DFT results

We ran r²SCAN on interstitial O in amorphous In-Ga oxide (In:Ga = 2:1) (at a site where it rests at charge 0 as a peroxide ion, with O bonded to Ga at 1.98 Å, In at 2.26 Å, and O bonded to In at 2.22 Å, In at 2.24 Å) (remark: a learned potential made the glass; not checked against measurements, and a related check on crystals missed; a single hole may be bound too weakly; one site in one model) and found that its effective correlation energy U is -0.56 eV.
We ran GGA-PBEsol on wurtzite Al0.83Sc0.17N with Y on 8.33% of the cation sites (stress-free, one quasi-random Al36Sc8Y4N48 cell, single domain) (remark: not checked against measurements) and found that its piezoelectric constant e33 is 2.29 C/m², its piezoelectric constant e31 is -0.75 C/m², its piezoelectric constant e15 is -0.32 C/m² and its piezoelectric constant e31,f of a clamped film is -2.02 C/m².